First-principles data

α-NaFeO2-type HfSrN₂, point defect V(Sr), in the growth that favours it most / r²SCAN with HSE06 band edges (remark: further charges may be stable) / formation energy with Fermi level at valence band top (charge +4): 1.75 eV / formation energy with Fermi level at valence band top (charge +2): 2.23 eV
Na3AgO2 (sodium silver oxide) [#72], Ho-on-Na substitution, Wyckoff position 4a at (0, 0, 0.25), chemical potentials most favourable to the defect / r²SCAN with HSE06 band edges (remark: further charges may be stable) / formation energy with Fermi level at valence band top (charge +2): 1.19 eV
SnHfO₄ [Cmmm, No. 65], point defect Er(Hf), in the growth that favours it most / r²SCAN with HSE06 band edges (remark: further charges may be stable) / formation energy with Fermi level at valence band top (charge 0): 2.22 eV / formation energy with Fermi level at valence band top (charge -1): 2.87 eV
Na8GeAs4 [Fd-3m], Ge on As's site, in the growth that favours it most / r²SCAN with HSE06 band edges (remark: further charges may be stable) / formation energy with Fermi level at valence band top (charge +1): 0.53 eV